LiSr₂NTe (space group P4/mmm, #123), in the unit cell of LiCa₂NTe by r²SCAN => density of states N(E) averaged over approximately EF ± 0.2 eV 0.119 states/eV per atom
W₃Mo₃Al₂ (space group Pmm2, #25) by r2SCAN+D3(BJ)+SOC => density of states N(E) averaged over approximately EF ± 0.2 eV 0.414 states/eV per atom
TiWB₂ (space group Amm2, #38) by HSE => density of states N(E) averaged over approximately EF ± 0.2 eV 0.147 states/eV per atom
BaPdZnAs₂ (space group I4̄m2, #119) by HISS+SOC => density of states N(E) averaged over approximately EF ± 0.2 eV 0.430 states/eV per atom
Ru₂Ni (space group P3̄m1, #164) by MS2 => density of states N(E) averaged over approximately EF ± 0.2 eV 1.369 states/eV per atom, ⟨vF⟩ 3.688 10⁵ m/s
Mo₃Ir (space group Pm3̄n, #223) by HSE => density of states N(E) averaged over approximately EF ± 0.2 eV 0.683 states/eV per atom
AuGeAs₂ (space group C2/m, #12), +1.5% biaxial (010) strain at constant perpendicular cell length by HSE => density of states N(E) averaged over approximately EF ± 0.2 eV 0.272 states/eV per atom, ⟨vF⟩ 9.901 10⁵ m/s, strain energy Es 5.168 meV/atom, ⟨σ∥⟩ (tension positive) 2.606 GPa
AgPtAs (space group F4̄3m, #216) by HSE => density of states N(E) averaged over approximately EF ± 0.2 eV 0.392 states/eV per atom, ⟨vF⟩ 8.808 10⁵ m/s
YScZn₂Ga₂ (space group P3̄m1, #164) by GGA-PBEsol => density of states N(E) averaged over approximately EF ± 0.2 eV 0.550 states/eV per atom, isotropic shear modulus μ (Hill approximation) 63.61 GPa, Hill Young's modulus EH 153.5 GPa, single-crystal elastic constant C11 191.2 GPa, single-crystal elastic constant C12 51.18 GPa, single-crystal elastic constant C13 50.03 GPa
Au₂Pd₂In (space group C2/m, #12) by HSE => density of states N(E) averaged over approximately EF ± 0.2 eV 0.291 states/eV per atom
SrAu2GaSn (space group Imm2) by HSE => density of states N(E) averaged over approximately EF ± 0.2 eV 0.399 states/eV per atom
AuAg₃ (space group I4/mmm, #139), -3% biaxial (001) strain at constant perpendicular cell length by vdW-DF3-opt2 => density of states N(E) averaged over approximately EF ± 0.2 eV 0.252 states/eV per atom, ⟨vF⟩ 13.18 10⁵ m/s